Calculated properties

formula, symmetry, system, theory, remark, result
HfNb2WC4, Cm, -, rVV10, -, N(E) within ~0.4 eV of EF 0.344 states/eV per atom
A15 trivanadium silicide, -, "chromium on the vanadium site (Cr(V)), 8.33% Cr", HSE, "doubtful: the cells may differ in a second way, such as a distortion that only some of them made, so their differences needn't come from the stated change", N(E) within ~0.4 eV of EF 0.850 states/eV per atom
La6Al2NO, Fm-3m, "zinc on the aluminum site (ZnAl), 1 in 8", r²SCAN+rVV10, -, N(E) within ~0.4 eV of EF 0.553 states/eV per atom
SrPdSb, P63/mmc, "(11-20) surface, 9.0 Å film", GGA-PBEsol, -, N(E) within ~0.4 eV of EF 0.769 states/eV per atom
YV6Sn6, P6/mmm, "indium on the tin site (In(Sn)) (6-fold site), 5.56% In", r²SCAN, -, N(E) within ~0.4 eV of EF 0.584 states/eV per atom
Ti2Te3, R-3, "neutral titanium-site vacancy (VTi) (6-fold site), 30-atom cell", r²SCAN, -, N(E) within ~0.4 eV of EF 0.612 states/eV per atom
Sr2PdCu3Sn4, C222, "lanthanum on the strontium site (LaSr), 1 in 6", vdW-DF2, -, N(E) within ~0.4 eV of EF 0.455 states/eV per atom
IrIn3, P4_2/mnm, "silver on the indium site (AgIn) (8-fold site), 1 in 24", vdW-DF-C09, -, N(E) within ~0.4 eV of EF 0.337 states/eV per atom
La3GeSe2, Immm, "neutral lanthanum-site vacancy (VLa) (site 2 of 2), 30-atom cell", rev-vdW-DF2, -, N(E) within ~0.4 eV of EF 0.317 states/eV per atom
PtPdCu6, P4/mmm, "manganese on the palladium site (MnPd), 1 in 4", GGA-PBEsol, -, N(E) within ~0.4 eV of EF 0.401 states/eV per atom; spin polarisation of the electronic states near the Fermi level -11.43 %; M_tot per cell 4.544 Bohr magnetons; maximum spin magnetic moment on a single atom 3.755 Bohr magnetons
Sr3BiO6, R-3, -, r²SCAN, -, N(E) within ~0.4 eV of EF 1.108 states/eV per atom
Nb3Mo5CN7, Pm, -, optB88-vdW, -, N(E) within ~0.4 eV of EF 0.309 states/eV per atom
CaBe2Ge2-type YIr2Si2, -, "neutral antisite iridium on the yttrium sublattice (IrY), 30-atom cell", GGA-PBEsol, -, N(E) within ~0.4 eV of EF 0.462 states/eV per atom
Ti2OF5, Imm2, "vanadium on the titanium site, 1 in 8", r²SCAN, -, N(E) within ~0.4 eV of EF 0.330 states/eV per atom; spin polarisation of the electronic states near the Fermi level 80.94 %; M_tot per cell 5 Bohr magnetons
SrAu2Ga2, P4/nmm, "neutral C interstitial, 30-atom cell", r²SCAN, -, N(E) within ~0.4 eV of EF 0.373 states/eV per atom
TiGeSe4, I41/a, -, HSE, -, N(E) within ~0.4 eV of EF 0.179 states/eV per atom
CdPtRh2O6, Cmmm, "fluorine on the oxygen site (FO) (2-fold site), 1 in 24", GGA-PBEsol, -, N(E) within ~0.4 eV of EF 0.609 states/eV per atom
copper sesquioxide, Cmmm, "neutral copper-site vacancy (VCu) (site 2 of 3), 30-atom cell", GGA-PBEsol, -, N(E) within ~0.4 eV of EF 0.642 states/eV per atom; spin polarisation of the electronic states near the Fermi level -4.98 %; M_tot per cell 3.647 Bohr magnetons; maximum spin magnetic moment on a single atom 0.327 Bohr magnetons
Mn4ZnN3, P6_3/mmc, -, DFT-LDA, -, N(E) within ~0.4 eV of EF 0.656 states/eV per atom; spin polarisation of the electronic states near the Fermi level 7.55 %; maximum spin magnetic moment on a single atom 3.127 Bohr magnetons
TaCo6Al5, Cmmm, -, GAM, -, N(E) within ~0.4 eV of EF 0.523 states/eV per atom; spin polarisation of the electronic states near the Fermi level 26.68 %; maximum spin magnetic moment on a single atom 0.532 Bohr magnetons
K3ZrTa2O9, P-3m1, "neutral potassium-site vacancy (VK) (site 1 of 2), 45-atom cell", r²SCAN, -, N(E) within ~0.4 eV of EF 0.445 states/eV per atom
Zr2TiN, Immm, -, HISS, -, N(E) within ~0.4 eV of EF 0.390 states/eV per atom
Ca2Ir4Ga3Al, P-4m2, "In substituting for Ga (4-fold site), 1 in 12", r²SCAN, -, N(E) within ~0.4 eV of EF 0.376 states/eV per atom
La2FeZnC, P4/mmm, "gallium on the zinc site (GaZn), 16.7% Ga", HSE, -, N(E) within ~0.4 eV of EF 0.548 states/eV per atom; spin polarisation of the electronic states near the Fermi level 9.47 %; M_tot per cell 12.83 Bohr magnetons; maximum spin magnetic moment on a single atom 2.786 Bohr magnetons
CaYRh4Ge4, P4/mmm, -, HSE, -, N(E) within ~0.4 eV of EF 0.297 states/eV per atom
A15 V3Ni, -, -, r²SCAN-L, -, N(E) within ~0.4 eV of EF 1.341 states/eV per atom
Zr3C2, R-3m, -, AM05, -, N(E) within ~0.4 eV of EF 0.541 states/eV per atom
Rh3Ga4, R-3m, -, mBEEF, -, N(E) within ~0.4 eV of EF 0.423 states/eV per atom
CrAg8, I4/mmm, "neutral silver-site vacancy (VAg) (next to 11 Ag and 1 Cr), 27-atom cell", DFT-LDA, -, N(E) within ~0.4 eV of EF 0.327 states/eV per atom; M_tot per cell 13.38 Bohr magnetons; maximum spin magnetic moment on a single atom 4.181 Bohr magnetons
RuCo2Ni2Si10, I4/mmm, -, GGA-PBEsol, -, N(E) within ~0.4 eV of EF 0.303 states/eV per atom; GH 65.90 GPa; Hill-averaged Young's modulus 176.3 GPa; elastic stiffness coefficient c11 267.7 GPa; elastic stiffness coefficient c12 110.8 GPa; elastic stiffness coefficient c13 158.0 GPa
CaYPd6, P-6m2, "neutral palladium-site vacancy (VPd) (site 2 of 2), 24-atom cell", SCAN+rVV10, -, N(E) within ~0.4 eV of EF 0.633 states/eV per atom
AmCl3, P63/m, "neutral Li interstitial, 24-atom cell", GGA-PBEsol, doubtful, N(E) within ~0.4 eV of EF 1.640 states/eV per atom; spin polarisation of the electronic states near the Fermi level 100 %